## Ru(0001), with a quarter layer of O in hcp hollows (2×2), band of the C-C stretch of CH bonded to two C and Ru (the 3rd highest in wavenumber of 4 such; one mode per cell) at the reacting site after the step RuCp2 → Ru(C5H5)* + C5H5*, 1.0 nm² cell
rev-vdW-DF2 results
remark: such values missed their lab check in r2SCAN+rVV10; another conformer than in r2SCAN+rVV10; the product may have lower forms
band position (harmonic approximation): 1100 cm-1

## (10-10) slab in vacuum with 6 cation layers cleaved from bulk wurtzite GaN (space group P6_3mc), 2×1 cell, bare
r2SCAN+rVV10 results
remark: not checked against measurements; the k-mesh can miss a band edge
VBM depth below the mean vacuum level of the two faces: 5.92 eV
average electron affinity (EA) of the top and bottom surfaces: 3.95 eV
calculated band-gap energy (counting any surface states): 1.97 eV

## wurtzite AlN in P63mc, O on N's site next to Sc on Al's site, charge 0, spin 1/2, about C1 symmetry, nucleus: Al with 4 N at 1.87 to 1.90 Å, 5.28 Å from the atom with the most spin
HSE06 results
²⁷Al nuclear quadrupole coupling constant (NQCC): 2.00 MHz
EFG asymmetry parameter η: 0.17
integrated spin magnetization in the atom's Voronoi volume: 0.010 electrons
atomic s spin population ρ_s (PAW sphere): 0.003 electrons
local p-channel spin population (PAW-sphere projection): 0.003 electrons
atomic d spin population ρ_d (PAW sphere): 0.001 electrons

## bare TiN(100), ordered monolayer of the thiol C8H18S (R-SH → RS* + ½ H2, R = octyl)
r2SCAN+rVV10 on rev-vdW-DF2 geometries results
remark: this kind of calculation missed its lab check
packing density with the lowest energy per molecule among 3.2, 3.74 and 4.48: 3.20 molecules/nm²

## bare Ag(111) substrate, ordered monolayer of the alkyne C12H5F17 (R-C≡CH → RCC* + ½ H2, R = 1H,1H,2H,2H-perfluorodecyl), 2.32 molecules per nm², 1 per cell
r2SCAN+rVV10 on rev-vdW-DF2 geometries results
remark: not checked against measurements
per-molecule reaction energy ΔE_r (from the uncoated surface and gaseous reactant, ΔE_r < 0 favorable): -0.98 eV
work function Φ of the uncoated substrate: 4.52 eV

## MgZnO2 (Pmc21) with Ce on 6.25% of the Mg sites (1.3×10²¹ cm⁻³), ordered alloy, periodic array of neutral dopants, at the undoped r2SCAN lattice, no spin-orbit coupling
r²SCAN results
remark: the same calculation in HSE06 missed its lab check; dopant states pin the Fermi level, so the carrier count is an estimate
E_F relative to the VB edge: 3.651 eV
absorption-edge blueshift: 1.006 eV
m*_opt (electrons): 0.522 m_0
plasma energy E_p without background dielectric screening: 1.72 eV

## β-silicon nitride, complex of Mg on the Si site and Ti on the Si site, net spin 1 μB at charge -1 and 0 μB at charge -2
DD-r2SCAN results
remark: from an extrapolated curve; such barriers missed their lab check, and real ones can be far lower
hole capture barrier E_b (classical, CCD, initial charge state q = -2): 0.38 eV

## single Al adatom on the Nb(100) surface
RPBE results
remark: the same calculation in r2SCAN+rVV10 missed its lab check on barriers
lowest hopping diffusion barrier: 1.125 eV
E_a for exchange with a surface atom: 1.272 eV

## indium phosphide in F-43m, ordered alloy formed by replacing 1 out of every 8 In atoms with Mg, neutral In7MgP8 cell of symmetry F-43m, in shear on (111) along [11-2], other stresses relaxed
HSE06 on r2SCAN geometries results
remark: on a coarse k-mesh that may miss the band edges
HOMO–LUMO gap at the maximum r2SCAN stress (zero if the dopant introduces carriers): 0.00 eV

## product complex for the gas-phase protonolysis reaction MoHCl3 + H2 → MoH2Cl2 + HCl, triplet
ωB97X-D3(BJ) results
S − S(separated reactants) at 298 K and 1 bar: -94.4 J/(mol K)
sum of Hirshfeld charges on the atoms of the first reactant: -0.03 e
total spin population on the atoms of the first reactant: 1.98

## vacancy on the Ga site near the interface of Al2O3 and As-terminated In0.5Ga0.5As (001), 2.4 Å into the In0.5Ga0.5As from interface 1, the upper As-terminated (001) face of In0.5Ga0.5As against Al2O3, at a site bonded to 4 As, Fermi level at the VBM of In0.5Ga0.5As, against α-Ga
r²SCAN results
remark: one site in one model; includes a wider rearrangement of the stack; not converged with the cell's size; not checked against measurements
ΔE_f, charge state -1: 1.74 eV
ΔE_f, charge state -3: 2.79 eV

## (110) surface of CuCl, ligand transfer Cl* + CH3COOH → CH3COO* + HCl, which hands CH3COO to a top Cu atom (originally bonded to 3 Cl), 1.60 nm² cell
rev-vdW-DF2//r2SCAN+rVV10 results
remark: not checked against measurements; the whole slab distorted, so it may not be the real surface
adsorption energy of the reactant in the initial state, negative when bound: -0.63 eV
energy change of reaction at infinite separation of reactants and products, using the lowest-energy form of the surface found: 0.52 eV

## h-boron nitride in P6_3/mmc, complex of Al on the B site and a B-on-N antisite defect, at the measured lattice, charge -1, spin 1/2, about Cs symmetry, nucleus: B with 2 N at 1.46 Å and 1 B at 1.62 Å, 1.62 Å from the atom with the most spin, mean of 2 alike
r2SCAN on HSE06 geometries results
e²qQ/h for ¹¹B: 4.32 MHz
integrated spin magnetization in the atom's Voronoi volume: 0.041 electrons

## trinickel aluminide in Pm-3m, random substitution of aluminum by nickel, 5.8 per 100 lattice sites, or 23% of the Al sites, begun with parallel moments
GGA-PBEsol results
remark: any ferromagnetism of this host is weak, and may not be real
electronic density of states at the Fermi energy, N(E_F): 1.1 states/(eV atom)

## CO adsorbed on bare rutile-phase GeO2(110), coverage 0.93 per nm², intact
rev-vdW-DF2//r2SCAN+rVV10 results
remark: depends on the slab's thickness
electronic adsorption energy ΔE_ads, exothermic negative: -0.49 eV

## Ga-substituted polar orthorhombic ZrO2 with Ga on 6.25% of cation sites and 1.56% of the O sites vacant to compensate it, (001) film at -3% biaxial strain, one quasi-random Zr30Ga2O63 cell, lowest unconstrained path found for polarization reversal in 32 formula units
r²SCAN results
remark: not checked against measurements; the path passes a structure below both polar states
ferroelectric switching barrier: 29.1 meV per formula unit

## clean CoSi2(111) (Si-Co-Si trilayer at the surface) after uptake of 16.4 N/nm², 1.10 nm² cell
r2SCAN+rVV10 results
remark: a rebuilt layer, which a real surface needn't reach; from a provisional projection; r2SCAN+rVV10's magnetism here may be an artefact
back-bond strength as mean ICOHP before modification, Si–Co bonds that stay intact at surface Si bonding to 3 added N: -2.44 eV
avg. ICOHP (Si–Co back bonds, intact), after modification, surface Si bound to 3 added N: -2.89 eV

## Si2=N• dangling bond near the Si3N4/Si(001) interface, 1.6 Å into the amorphous Si3N4 from interface 2, total charge -1, reaction: N-H → bare N + H in a nearby bond
HSE06 + transition-state theory with a kT/h prefactor results
remark: one path at one site in one model; the bonds that change differ from those named; the products have a lower arrangement; not checked against measurements
decadic logarithm of the ZPVE-corrected rate constant of the reverse reaction in s⁻¹ at 125 °C: 9.3
decadic logarithm of the ZPVE-corrected rate constant of the reverse reaction in s⁻¹ at 400 °C: 11.0

## TiSi2(111) surface reaction Si2H6* → SiH3SiH2* + H* (C54 structure, Si-terminated slab, 5.9 at./nm² of preadsorbed I), 1.36 nm² cell
rev-vdW-DF2 results
remark: the layer has a lower arrangement that the search missed; the surface itself rearranges; the layer rearranges into a higher form than its reference, and a lower one may exist
Si-H separation at the saddle point for the dissociating bond: 1.84 Å
ν_imag of the transition state (magnitude, slab frozen): 448 cm-1
Q_ads^TS (Bader, net): -0.23 e
zero-point energy correction to the forward activation energy: -0.08 eV

## otherwise clean Si0.75Ge0.25(001)-2×1, band of the Si-H stretch of SiH bonded to three Si (one mode per cell) at the reacting site before the step H* + H* → H2(g) (at the two atoms of one dimer (Si-H and Si-H)), 2.4 nm² cell
rev-vdW-DF2 results
avg. bond length (stretching bonds): 1.503 Å

## WBr5 adsorbed on Si-terminated tetragonal WSi2(112) precovered with 6.4 Cl per nm², 1.24 nm² cell
rev-vdW-DF2 results
remark: the surface itself rearranges; the layer rearranges into a higher form than its reference, and a lower one may exist; the layer has a lower arrangement that the search missed; may include a further rebuilding of the surface
q_Bader(ads): -0.40 e
change in work function due to adsorption: 0.08 eV
ω_max of the adsorbate (harmonic): 247 cm-1

## Ni(CH2CHCH2)2 adsorbed on Ni/Si-terminated NiSi(010) (axes b < a < c)
detailed balance with unit sticking on optB88-vdW//rev-vdW-DF2 results
remark: the same calculation in rev-vdW-DF2 missed its lab check on binding energies; some starts fell apart, so it may be short-lived
lg(k_des/s⁻¹) at T = 200 °C: -16.3
lg(k_des/s⁻¹) at T = 300 °C: -10.1
lg(k_des/s⁻¹) at T = 400 °C: -5.8

## a shorted capacitor of wurtzite Zn0.67Mg0.33O (0001) between Re(0001) electrodes, 8 cation planes thick, ordered alloy with zigzag chains of the rarer cation, hcp Re strained to fit the film, single domain
LDA on r2SCAN+rVV10 geometries results
remark: the same calculation in HSE06 missed its lab check; an interface reacted; a band edge is near the Fermi level in r2SCAN+rVV10, so carriers may spill into the film
Schottky barrier for electrons Φ_Bn (P away from the contact): -0.59 eV
Φ_n (P pointing toward the interface): 0.18 eV
hole barrier Φ_h at the interface with negative bound polarization charge: 2.24 eV
p-type SBH (polarization into the interface): 1.47 eV

## gaseous SbCl3(OMe2), name: trichloro(dimethyl ether)antimony
B2GP-PLYP-D3(BJ)//ωB97X-D3(BJ) results
remark: not checked against measurements
vertical ionization energy: 9.88 eV
adiabatic ionization energy (AIE): 9.26 eV
vertical electron affinity: 0.08 eV
adiabatic electron affinity for forming the anion as weakly bound fragments: 1.64 eV
vertical detachment energy of the anion (weakly bound fragments): 3.65 eV

## hydroxylated (0001) slab of wurtzite ZnO (bridging OH: 5.6 nm⁻²), surface Zn atom (bonded to 3 O, and to N of the adsorbate; 1.2 Å below the adsorbate-free surface's top heavy atom) beside intact adsorbed SiMe3(NMe2), coverage 0.92 per nm²
r2SCAN ΔSCF on r2SCAN+rVV10 geometries results
remark: its lab check passed, but had no case like this; the slab has an unscreened polarization field; the slab's own field lowers the top's lines by roughly 0.2 eV against the substrate's; a bond of the surface opens
binding energy offset of the zinc 2p3/2 photoemission peak from the substrate's own peak: 0.73 eV
Zn 2p3/2 XPS shift due to initial-state effects, measured from the substrate's own peak: 0.68 eV

## a-InGaZnO (In:Ga:Zn = 1:3:6), hydroxyl's O at interstitial H (charge +1)
r2SCAN ΔSCF results
remark: a learned potential made the glass; without the cell's charged background, about 0.2 eV higher per unit of positive charge; some sites aren't minima in HSE06; some sites include a lasting rearrangement of the glass
mean O 1s binding-energy shift of the 6 sites coordinated by 1 In and 2 Zn, referenced to the mean for O in the defect-free film: 1.17 eV
ΔE_B(O 1s) relative to the O average in the defect-free film (mean of the 8 sites coordinated to 3 Zn): 1.57 eV

## the reaction CH3CH2OH* + F* → CH3CH2O* + HF* on Pt(111)
harmonic transition-state theory on optB88-vdW//rev-vdW-DF2 results
remark: the same calculation in rev-vdW-DF2 missed its lab check on barriers
log10 of the site-normalized backward rate constant in s⁻¹ at unit coverages, 300 °C: 11.4

## Cl-modified monolayer MoS2 (8.6 Cl/nm²), recoil ejection of MoCl5 from the surface, kick along the outward normal to the group MoCl5 as a whole, which has 1 Mo-S bond to the surface and whose Mo lies 1.66 Å below the highest atom, 1.40 nm² cell at 0 K, one trajectory after a recoil of 1.24 eV
r2SCAN molecular dynamics results
restoring force on the MoCl5 group at t = 810.12 fs: 0.05 eV/Å
restoring force on the MoCl5 group at t = 958.75 fs: 0.06 eV/Å

## bridged organosilica glass (SiCOH) with 25% CH2 and 75% O bridges (simulated as Si32C16O48H32), reaction Si-C + H2S → Si-SH + H-C of one molecule with one Si-C bond, mean over 3 typical bonds
r2SCAN+rVV10 results
remark: this method missed its lab check on reaction energies; the glass is a bond-switching model
ΔE_r with respect to the isolated gas molecule and the empty glass host (exothermic if < 0): 0.53 eV

## hafnium disulfide in P-3m1, 1T polytype, in tension along [2-1-10], other stresses relaxed
r2SCAN+rVV10 results
remark: past the first instability in r2SCAN+rVV10
elastic strain energy per atom under a tensile strain of 15%: 171.4 meV atom⁻¹
elastic strain energy per atom under a tensile strain of 17.5%: 223.0 meV atom⁻¹
elastic strain energy per atom under a tensile strain of 20%: 278.4 meV atom⁻¹
elastic strain energy per atom under a tensile strain of 22.5%: 336.5 meV atom⁻¹
elastic strain energy per atom under a tensile strain of 23.8%: 366.1 meV atom⁻¹
elastic strain energy per atom under a tensile strain of 25%: 395.8 meV atom⁻¹

## lone iridium adatom at a B step on Ir(111) whose edge has zinc in every second site
RPBE results
remark: the same calculation in r2SCAN+rVV10 missed its lab check on barriers; the adatom is metastable, as it's lower once it enters or rearranges the surface; the added element's arrangement is assumed
downhill exchange barrier at the step, from the upper edge: 0.475 eV
Ehrlich–Schwoebel barrier for exchange (step-descent saddle energy minus terrace saddle energy): -0.198 eV

## Ga-Zn-O in the amorphous phase (Ga:Zn at. ratio 1:5), Ga atom (bonded to 4 O at 1.82 to 1.88 Å) (the higher in coupling of 2 such), defect-free, quenched sample 7
HSE06 on r2SCAN geometries results
remark: such values missed their lab check; a learned potential made the glass
⁷¹Ga C_Q: 14.1 MHz